{"formula": "bare W(110)", "case": "trimethoxy(propyl)silane adsorbed, 1.13 nm² cell", "xc": "r2SCAN+rVV10", "remark": "the adsorbed molecule has a nearly broken bond", "shortest distance from the molecule's Si to the surface's W [Å]": 2.61, "shortest distance from the molecule's O to the surface's W [Å]": 2.15, "elongation of the molecule's most stretched Si-O bond on adsorption [%]": 26, "net Bader charge of the adsorbed molecule [e]": -0.95}